Pb3SI3Br (P21/m)
functional: r²SCAN+rVV10
elastic constant C44: 9.0 GPa
elastic constant C55: 11.5 GPa
elastic constant C66: 15.9 GPa
elastic constant C15: 2.1 GPa
elastic constant C25: -0.1 GPa
elastic constant C35: -0.9 GPa

Ba5TiN4F2 (Amm2)
functional: r²SCAN
elastic constant C44: 12.9 GPa
elastic constant C55: 17.3 GPa
elastic constant C66: 20.0 GPa

MgRhCuAg (F-43m)
functional: r²SCAN
elastic constant C11: 155 GPa
elastic constant C12: 118 GPa
elastic constant C44: 81.7 GPa

Sc2RuAl3 (R-3m)
functional: r²SCAN
elastic constant C11: 211 GPa
elastic constant C12: 73.8 GPa
elastic constant C13: 69.8 GPa
elastic constant C33: 248 GPa
elastic constant C44: 89.2 GPa
elastic constant C14: 12.7 GPa

Er2CuB4O10 (P21/c)
functional: r²SCAN
elastic constant C46: -1.3 GPa

SrSnTeSe (Pmm2)
functional: r²SCAN+rVV10
elastic constant C44: 7.7 GPa
elastic constant C55: 34.1 GPa
elastic constant C66: 11.4 GPa

Mo12Ga2AlSi (Pmmm)
functional: r²SCAN
elastic constant C11: 468 GPa
elastic constant C12: 135 GPa
elastic constant C13: 136 GPa
elastic constant C22: 469 GPa
elastic constant C23: 136 GPa
elastic constant C33: 468 GPa

BaAl2As2O7 (R32)
functional: r²SCAN
elastic constant C11: 141 GPa
elastic constant C12: 61.1 GPa
elastic constant C13: 38.9 GPa
elastic constant C33: 88.7 GPa
elastic constant C44: 14.0 GPa
elastic constant C14: 3.3 GPa

La4PtN2Te2 (C2/m)
functional: r²SCAN+rVV10
elastic constant C11: 91.7 GPa
elastic constant C12: 41.5 GPa
elastic constant C13: 35.5 GPa
elastic constant C22: 111 GPa
elastic constant C23: 42.4 GPa
elastic constant C33: 95.9 GPa

Zn2(HPO3)2·5H2O (P-1)
functional: r²SCAN
elastic constant C45: 2.6 GPa
elastic constant C46: 0.1 GPa
elastic constant C56: 0.4 GPa

LaCO (C2/m)
functional: r²SCAN
elastic constant C11: 168 GPa
elastic constant C12: 76.5 GPa
elastic constant C13: 75.6 GPa
elastic constant C22: 161 GPa
elastic constant C23: 53.2 GPa
elastic constant C33: 131 GPa

Ca3Al2As4 (C2/c)
functional: r²SCAN
elastic constant C44: 29.1 GPa
elastic constant C55: 34.2 GPa
elastic constant C66: 38.0 GPa
elastic constant C15: -1.4 GPa
elastic constant C25: -0.9 GPa
elastic constant C35: -9.9 GPa